Computed values

r2SCAN meta-GGA gives Cu5Si2 (Cmcm) a reflectance at 450 nm of 48 %, a reflectance at 550 nm of 67 %, a reflectance at 633 nm of 85 % and a reflectance at 650 nm of 86 %. r2SCAN meta-GGA gives TaIrSi (Pnma) a reflectance at 450 nm of 50 %, a reflectance at 550 nm of 51 %, a reflectance at 633 nm of 55 % and a reflectance at 650 nm of 55 %. r2SCAN meta-GGA predicts that Rh12Sc4P (Im-3m) has a reflectance at 450 nm of 52 %, a reflectance at 550 nm of 52 %, a reflectance at 633 nm of 59 % and a reflectance at 650 nm of 60 %. r2SCAN+rVV10 predicts that Bi5Se5S2 (C2/m) has a reflectance at 450 nm of 55 %, a reflectance at 550 nm of 49 %, a reflectance at 633 nm of 46 % and a reflectance at 650 nm of 45 %. r2SCAN meta-GGA predicts that RhMnTiHf (P4mm) has a reflectance at 450 nm of 57 %, a reflectance at 550 nm of 53 %, a reflectance at 633 nm of 52 % and a reflectance at 650 nm of 53 %. r2SCAN meta-GGA gives Al3Ga2Y2 (C2/m) a reflectance at 450 nm of 57 %, a reflectance at 550 nm of 58 %, a reflectance at 633 nm of 58 % and a reflectance at 650 nm of 58 %. r2SCAN meta-GGA predicts that Ga6Fe6Sc (Immm) has a reflectance at 450 nm of 48 %, a reflectance at 550 nm of 54 %, a reflectance at 633 nm of 56 % and a reflectance at 650 nm of 56 %. r2SCAN meta-GGA gives Dy5S7 (C2/m) a reflectance at 450 nm of 19 %, a reflectance at 550 nm of 15 %, a reflectance at 633 nm of 14 % and a reflectance at 650 nm of 14 %.